crystal, space group, case, theory, remark, ΔEf [eV]
Rh5In7, I4mm, "neutral vacancy on the In sublattice (V_In) (site 2 of 3), supercell size: 36 atoms, chemical potential limit: Rh-rich", PBEsol, -, 1.92
AgH2SO5, P-1, "neutral vacancy on the H sublattice (V_H) (site 1 of 2), 36-atom cell, chemical potentials of the pure elements", PBEsol, -, 2.34
LaYPd4Al2, P-6m2, "neutral Y-on-Pd antisite (Y_Pd) (11-fold site), 32-atom cell, chemical potentials of the pure elements", PET-OMat-S (machine-learned potential), -, 2.37
Ni5Si, Pmmn, "neutral vacancy on the Ni sublattice (V_Ni) (site 2 of 3), supercell size: 24 atoms, chemical potential limit: Ni-rich", HSE06, doubtful: it includes the strain energy of another functional's geometry, 1.30
Sc4SiTe3, P2/c, "neutral Sc-on-Te antisite (Sc_Te) (site 2 of 3), 32-atom cell, chemical potentials of the pure elements", PET-OMAD-S (machine-learned potential), -, 4.63
PdCuIn4, I422, "neutral N interstitial (N_i), 24-atom cell, chemical potentials of the pure elements", HSE06, doubtful: it includes the strain energy of another functional's geometry, 1.49
Pb7S3Se3Te, Cm, "neutral Te-on-Pb antisite (Te_Pb) (site 3 of 7), 42-atom cell, chemical potentials of the pure elements", HSE06, -, 2.20
Ba2Au3Ga4Ge, P-4m2, "neutral vacancy on the Au sublattice (V_Au) (4-fold site), 30-atom cell, chemical potentials of the pure elements", vdW-DF-cx, doubtful: it includes the strain energy of another functional's geometry, 1.08
Ca2Ni3CuGa4, P-4m2, "neutral Ni-on-Ga antisite (Ni_Ga) (site 3 of 3), 30-atom cell, chemical potentials of the pure elements", r2SCAN, -, 1.22
Ga3AlP2As2, Pm, "neutral Li interstitial (Li_i), 32-atom cell, chemical potentials of the pure elements", r2SCAN, -, 0.74
Ru3CuAl6, Amm2, "neutral vacancy on the Al sublattice (V_Al) (site 2 of 6), 30-atom cell, chemical potentials of the pure elements", HSE06, doubtful: it includes the strain energy of another functional's geometry, 1.80
SrLa2InN, P4/mmm, "neutral vacancy on the Sr sublattice (V_Sr), 30-atom cell, chemical potentials of the pure elements", PBEsol, -, 1.97
Ta3Nb2TiC6, P-1, "neutral Ti-on-Ta antisite (Ti_Ta) (site 2 of 2), 24-atom cell, chemical potentials of the pure elements", PBEsol, -, -0.58
Pd3CuZn2, P4/mmm, "neutral vacancy on the Cu sublattice (V_Cu), 24-atom cell, chemical potentials of the pure elements", LDA, doubtful: it includes the strain energy of another functional's geometry, 1.48
Ba2TaO4, I4/mmm, "neutral Ba vacancy, 35-atom cell, from the pure elements", PBEsol, -, 0.82
La2PbSnO6, R3, "neutral vacancy on the Pb sublattice (V_Pb), 40-atom cell, chemical potentials of the pure elements", LDA, doubtful: it includes the strain energy of another functional's geometry, 2.80
Zr2RuGe2, P4/mbm, "neutral vacancy on the Ru sublattice (V_Ru), 30-atom cell, chemical potentials of the pure elements", HSE06, doubtful: it includes the strain energy of another functional's geometry, 2.73
Ga4PAsSb2, Amm2, "neutral Ga vacancy (next to 1 As, 1 P and 2 Sb), 32-atom cell, from the pure elements", PBEsol, doubtful, 2.17
CaMg2AsSb, P3m1, "neutral Mg interstitial, 45-atom cell, from the pure elements", TM, doubtful: it includes the strain energy of another functional's geometry, 1.40
VIr7, Fm-3m, "neutral N interstitial (N_i), supercell size: 32 atoms, chemical potential limit: Ir-rich", r2SCAN+D3(BJ), -, 2.19
YNiBi, I-4m2, "neutral Y-on-Bi antisite (Y_Bi), (001) biaxial strain ε = +2%, 24-atom cell, relative to the pure elements", PBEsol, -, 2.94
TiTaWMo, F-43m, "neutral Ti-on-W antisite (Ti_W), 32-atom cell, chemical potentials of the pure elements", r2SCAN-L, doubtful: it includes the strain energy of another functional's geometry, 0.08
Co7Ni5, Pmm2, "neutral vacancy on the Co sublattice (V_Co) (site 5 of 5), supercell size: 36 atoms, chemical potential limit: Co-rich", HSE06, doubtful: it includes the strain energy of another functional's geometry, 0.96
V2Al, I4/mmm, "neutral B interstitial (B_i), supercell size: 27 atoms, chemical potential limit: Al-rich", HSE06, doubtful: it includes the strain energy of another functional's geometry, 0.70
Ca2PtPdSn4, Amm2, "neutral vacancy on the Pd sublattice (V_Pd), 32-atom cell, chemical potentials of the pure elements", PBEsol, -, 1.91
LiLa2RuO6, P21/c, "neutral La-on-Ru antisite, 40-atom cell, from the pure elements", MACE-MPA-0 (machine-learned potential), not the ground state, -1.43
NbRhCoGa, I-4m2, "neutral Co-on-Nb antisite (Co_Nb), 32-atom cell, chemical potentials of the pure elements", MACE-MPA-0 (machine-learned potential), -, 1.14
VZn2Ga, P4/mmm, "neutral V-on-Zn antisite, 32-atom cell, from the pure elements", PET-OMat-S (machine-learned potential), -, 0.62
LaAlGe, P-6m2, "neutral vacancy on the Al sublattice (V_Al), 24-atom cell, chemical potentials of the pure elements", rev-vdW-DF2, -, 0.57
In8N5P3, Pm, "neutral Cu interstitial (Cu_i), 32-atom cell, chemical potentials of the pure elements", r2SCAN, -, 1.14
Y8C4Bi, C2/m, "neutral Y vacancy (site 2 of 4), 26-atom cell, from the pure elements", r2SCAN, -, 2.69
CaMg4Ir, Pmma, "neutral vacancy on the Ir sublattice (V_Ir), 24-atom cell, chemical potentials of the pure elements", PET-OMat-S (machine-learned potential), -, 1.64